DFT-LDA run on KLaCu2Sb2 (C2/m) finished: theoretical energy gap = 0.0 eV
r2SCAN meta-GGA run on Co5Pd (R32) finished: theoretical energy gap = 0.0 eV
r2SCAN meta-GGA run on TlLaOSe (P21/m) finished: theoretical energy gap = 2.2 eV
HSE06 hybrid DFT run on Ba3(ClO4)2Cl4 (Imm2) finished: theoretical energy gap = 6.8 eV